First-principles data

Fe2Al3Si [Fd-3m], Al migration by the interstitial mechanism, path: the easiest by r2SCAN on a learned potential's paths => migration barrier 1.60 eV